formula & space group & system & functional & remark & result \\
\hline
NbTaO$_5$ & Pm, No. 6 & neutral Ta self-interstitial, 28-site supercell & PBE & doubtful: the moment doesn't fit the electron count, so bands are partly filled on this k-mesh & net spin moment of the cell 0.851 μB; largest spin moment on one atom 0.425 μB \\
Ga$_3$InB$_2$P$_6$ & C2, No. 5 & - & r²SCAN & - & volume 17.7 Å³ per atom \\